cubic strontium lanthanum selenide (SrLa$_{2}$Se$_{4}$) in Fd-3m | r2SCAN+rVV10 | average on-site force constant of Sr 74 N/m | average on-site force constant of La 113 N/m | average on-site force constant of Se 78 N/m
K3I2Br in P-3m1 | r2SCAN+rVV10 | average on-site force constant of K 28 N/m | average on-site force constant of I 30 N/m | average on-site force constant of Br 28 N/m
trigonal barium magnesium arsenide (BaMg$_{5}$As$_{4}$) in P-3m1 | r2SCAN | average on-site force constant of Ba 70 N/m | average on-site force constant of Mg 75 N/m | average on-site force constant of As 105 N/m
orthorhombic AlGeO$_{5}$Y in Pbam | r2SCAN | average on-site force constant of Y 234 N/m | average on-site force constant of Al 339 N/m | average on-site force constant of Ge 505 N/m | average on-site force constant of O 263 N/m